First-principles data

DFT-LDA gives Sn4SSe7 (P3m1) a calculated band gap of 0.2 eV.

r²SCAN+D3(BJ) predicts that MgLaAg2Cu2 (P-3m1) has a volume per atom of 19 Å3/atom.

TPSS predicts that La2Ti4PdRh3 (Amm2) (remark: doubtful: it includes the strain energy of another functional's geometry) has a ΔE_mix vs. I4/mmm LaTi2Rh2 and I4/mmm LaTi2Pd2 of -9.488 meV per atom.

MS0 gives RbHBrI (Pm) a volume per atom of 44 Å3/atom.

GGA-PBEsol gives YBiS3 (P21/m) a volume per atom of 23 Å3/atom.

GGA-PBEsol predicts that CdCN2 (R-3m) (-0.75% strain applied along the [11-20] axis) has a wavenumber of the lowest-lying optical phonon at the Brillouin zone centre (negative if imaginary) of 187.9 cm^-1, a relative permittivity ε_r (electronic contribution, averaged over directions) of 4.622 and a long-wavelength refractive index n_∞ averaged over polarisation directions of 2.150.

r²SCAN predicts that RbLi2BN2 (I4/mmm) (cell parameters taken from KLi2BN2) has an average nearest-neighbor distance of 1.853 Å and a mean distance d_avg of the 22 nearest atoms from the Rb site of 3.005 Å.

GGA-PBEsol gives Y2ScInN4 (P4mm) a volume per atom of 13 Å3/atom.